Computed values

When a free-standing (001) slab of polar orthorhombic (Pca21) ZrO2 with 6 cation layers (polar c direction, ε∥ = -3% (biaxial), each 25 Å² cell carrying 1 extra OH⁻ on its positive surface and 1 extra H⁺ on its negative surface) is calculated with one-shot HSE06 on r²SCAN+rVV10 orbitals and geometries (remark: not checked against measurements; sensitive to the arrangement of H; the k-mesh can miss a band edge), the electron affinity E_vac − EC (bulk EC, surface with positive bound polarization charge) is 1.85 eV and the E_vac − E_CBM(bulk) at the negative polar face is 2.59 eV.
When a free-standing (010) slab of polar orthorhombic (Pca21) HfO2 with 2 cation layers (polar axis: c, adsorbed H2O: 2 per face, cell area: 26 Å²) is calculated with HSE06 on r²SCAN+rVV10 geometries (remark: not checked against measurements; sensitive to the arrangement of H; the k-mesh can miss a band edge), the EA (bulk band edge, mean of both faces) is 1.63 eV.